## AlN(0001) with NH2 on three in four of the top Al atoms and NH3 on the rest, recoil ejection of Al(NH3) from the surface, T = 0 K, supercell area 1.00 nm², outward normal recoil of the whole Al(NH3) species, with its Al atom 2.54 Å deeper than the topmost atom and 3 Al–N bonds to the surface
r²SCAN molecular dynamics results
remark: not checked against measurements
estimated outward kinetic energy of the ejected Al atom after a recoil of 23.66 eV: 0.29 eV
estimated outward kinetic energy of the ejected Al atom after a recoil of 24.96 eV: 1.27 eV